Computed values

crystal  symmetry  system  functional  remark  formation enthalpy [eV atom⁻¹]  experiment
SnGeSb<sub>2</sub>Te<sub>3</sub>Se<sub>2</sub>  #8  -  MACE-MPA-0 (machine-learned potential)  -  -0.18  -
YSc<sub>2</sub>AlN<sub>4</sub>  #25  -  r2SCAN+rVV10  -  -1.85  -
Mg3ZnS4  R-3m  -  PET-OMAD-S (machine-learned potential)  -  -1.25  -
Cd<sub>5</sub>ZnSSe<sub>5</sub>  #8  -  LDA  doubtful: it includes the strain energy of another functional's geometry  -0.53  -
Sc2GaN3  Cmc21  -  PBE  doubtful: it includes the strain energy of another functional's geometry  -1.25  -
YGaAl<sub>2</sub>O<sub>6</sub>  #155  -  LDA  doubtful: it includes the strain energy of another functional's geometry  -3.06  -
AuCuSn<sub>8</sub>  #21  -  PET-MAD-S 1.6 (machine-learned potential)  -  0.09  -
TiTaMo<sub>2</sub>Si<sub>8</sub>  #21  -  PBEsol  -  -0.55  -
Hf<sub>2</sub>ZrS<sub>6</sub>  #12  -  TPSS  doubtful: it includes the strain energy of another functional's geometry  -1.59  -
RhCo<sub>4</sub>Ni<sub>2</sub>  #160  -  PBE  -  0.05  -
Ge<sub>8</sub>S<sub>2</sub>Se<sub>5</sub>Te  #6  -  SCAN  doubtful: it includes the strain energy of another functional's geometry  -0.17  -
HfZrSO<sub>3</sub>  #38  -  SevenNet-0 (machine-learned potential)  -  -2.86  -
aurivilliusite (Hg<sub>2</sub>OI)  -  two-dimensional crystal, 1 layer thick  MACE-MPA-0 (machine-learned potential)  doubtful: it includes the strain energy of another functional's geometry  -0.33  -
Sn<sub>2</sub>Ge<sub>6</sub>S<sub>3</sub>Se<sub>5</sub>  #6  -  PBE  doubtful: it includes the strain energy of another functional's geometry  -0.28  -
Li<sub>3</sub>SbO<sub>4</sub>  #139  -  PBE+D3(BJ)  doubtful: it includes the strain energy of another functional's geometry  -1.94  -
ScIn<sub>2</sub>Cu<sub>3</sub>O<sub>6</sub>  #12  -  PW91  doubtful: it includes the strain energy of another functional's geometry  -1.52  -
Ti<sub>2</sub>NbAl<sub>8</sub>  #8  -  r2SCAN+rVV10  doubtful: it includes the strain energy of another functional's geometry  -0.39  -
ordered Sn<sub>0.5</sub>Si<sub>0.5</sub>  #51  -  PET-OMAD-S (machine-learned potential)  -  0.13  -
Li2TaNbO6  R3  -  SevenNet-0 (machine-learned potential)  -  -2.63  -
1T-TiSSe  P3m1  -  r2SCAN  doubtful: it includes the strain energy of another functional's geometry  -1.41  -
Sn2Si3Ge5  C2  -  r2SCAN  doubtful: it includes the strain energy of another functional's geometry  0.04  -
TiSO  #65  -  PBE  doubtful: it includes the strain energy of another functional's geometry  -2.00  -
rock salt ThN  -  -  r2SCAN+rVV10  doubtful: it includes the strain energy of another functional's geometry  -1.86  formation enthalpy -93.5 kcal/mol (single crystal, 298 K)
Sr3ZrHfTiO9  Amm2  -  r2SCAN  -  -3.60  -
Sc<sub>6</sub>YGaN<sub>8</sub>  #2  -  LAK  doubtful: it includes the strain energy of another functional's geometry  -1.77  -
TaS2  R-3m  sheet, 1 layer  vdW-DF2  doubtful: it includes the strain energy of another functional's geometry  -1.08  -
Co<sub>2</sub>Ni<sub>2</sub>SiGe  #6  -  PBE  -  -0.35  -
AgMg<sub>2</sub>  #194  -  PBEsol  -  0.17  -
FeCo2Ni  P4/mmm  -  PBEsol  -  -0.02  -
CsTiI<sub>2</sub>Cl  #123  -  SevenNet-l3i5 (machine-learned potential)  -  -1.25  -
SnSi<sub>5</sub>C<sub>6</sub>  #156  -  PBE  -  0.00  -
Mn2P2As3Cl3  P31m  sheet, 1 layer  PET-OMat-S (machine-learned potential)  doubtful: it includes the strain energy of another functional's geometry  -0.34  -